We ran DFT-PBEsol on the band of the symmetric C-H stretch of CH3 bonded to N (2 modes per cell) at the reacting site before the step O-H* + O-SiMe2(NMe2)* → (O)2SiMe2* + HNMe2 (earlier: SiMe2(NMe2)2 binds at O-H and loses NMe2 as HNMe2) on amorphous SiO2 with 4.1 OH/nm² (1.5 nm² surface cell) (remark: not checked against measurements; one small patch, and a learned potential made the glass) and found that its IR band intensity per simulation cell (electric field along the surface normal) is 14 km/mol.
We ran r²SCAN+rVV10 on the band of the umbrella of SiH3 bonded to Si (one mode per cell) at the reacting site after the step SiH4(g) → SiH3* + H* (at the two atoms of one dimer (bare Si and bare Si)) on clean (2 × 1) Si(001) surface (2.4 nm² surface cell) (remark: not checked against measurements; this method's intensities are noisy on Si and Ge, and weak ones by twofold or more; the product may have lower forms) and found that its IR band intensity per simulation cell (electric field along the surface normal) is 120 km/mol.
When the band of the rock of CH3 bonded to Si (mixed with the antisymmetric Si-C stretch of CH3 bonded to Si; the 3rd highest in wavenumber of 3 such; one mode per cell) at the reacting site after the step N-H* + SiMe2(NMe2)2 → N-SiMe2(NMe2)* + HNMe2 on (0001) surface of β-Si3N4 bearing 6.0 NH2 and 6.0 NH per square nanometer (1.5 nm² surface cell) is calculated with DFT-PBEsol (remark: not checked against measurements; the product may have lower forms), the IR band intensity per simulation cell (electric field along the surface normal) is 0.0 km/mol.